Computed values

ScSi2V (Pmc21, No. 26)
functional: PET-OMat-S (machine-learned potential)
remark: without LO-TO splitting
highest-frequency Γ mode without LO–TO splitting: 449 1/cm

marcasite-type CuSe2, (100) slab, 12.4 Å slab
functional: PBE+D3(BJ)
WF: 4.97 eV